Task: estimate the HSE06 on r²SCAN geometries result for an O atom (of a hydroxyl; neighbours Zn at 1.99 Å (which has 4 O), In at 2.12 Å (4 O), In at 2.54 Å (5 O); H at 0.968 Å; 0.97 Å from the defect) at an O vacancy holding two H (charge +2; as one H on metal and a hydroxyl; the missing O was bonded to 1 In and 3 Zn; nearest metals Zn at 1.9 Å, In at 1.9 Å, Zn at 2.0 Å, Zn at 3.1 Å and Zn at 3.2 Å) in low-density amorphous structure of InGaZnO<sub>4</sub> at 4.75 grams per cubic centimetre (remark: such values missed their lab check; a learned potential made the glass).
Answer: quadrupole coupling C_Q of ¹⁷O -6.51 MHz and field-gradient asymmetry η 0.65